First-principles data

HfMo2N3 (P6322), (10-10) surface, 13.0 Å film by r2SCAN+SOC (remark: doubtful: the differences between the cells may be largely numerical noise or rounding) -> work function 3.40 eV
C2Nb4PZn (P-6m2), gold substitutional on zinc, 1 in every 4 substituted by HSE06 -> substitution energy -0.11 eV
pyrochlore Gd2O7Zr2, fluorine substitutional on oxygen (next to 2 Zr), 1 in every 28 substituted by PBEsol -> net spin moment of the cell 55 μB, largest spin moment on one atom 6.851 μB
Bi3Pt2Te (P-3), antimony substitutional on bismuth, 1 in every 18 substituted by PBEsol -> density of states within about 0.4 eV of the Fermi level 0.462 states/eV per atom
LaBiO2Te (I4mm), Pb substituting for Bi, 1 in 5 by B3PW91 (remark: doubtful) -> net spin moment of the cell 0.000 μB, largest spin moment on one atom 0.000 μB
O4PbZr (I41/a) by PBEsol -> hole mass (harmonic mean over directions) 2.763 m_e, shear modulus (Hill average) 38.66 GPa, Young's modulus (Hill average) 107.8 GPa, elastic constant C11 341.5 GPa, elastic constant C12 118.8 GPa
AgSiSr (P63/mmc), neutral antisite silver on the silicon sublattice, 24-atom supercell, referenced to the pure elements by r2SCAN+rVV10+SOC (remark: doubtful: it includes the strain energy of another functional's geometry) -> formation energy 0.34 eV
Al3Ga2IrSc3(10-10) surface (P-62m), film 17.2 angstroms in thickness by r²SCAN -> calculated band gap 0.00 eV
ordered Ba0.5Sr0.5TlI3 (R3) by PET-OMat-S (machine-learned potential) -> bulk modulus 13 GPa
BiNiSn6(110) surface (C2/m), film 3.4 angstroms in thickness by r²SCAN -> density of states within about 0.2 eV of the Fermi level 0.555 states/eV per atom
ordered Mg0.5Zn1.5MnSe3 (P-62m) by BLYP -> density of states within about 0.4 eV of the Fermi level 0.073 states/eV per atom, spin polarisation near the Fermi level 75.87 %, largest spin moment on one atom 4.446 μB
Pt2BiSb (P-6m2), neutral Pt interstitial, 32-atom cell, from the pure elements by MACE-MPA-0 (machine-learned potential) -> formation energy 0.74 eV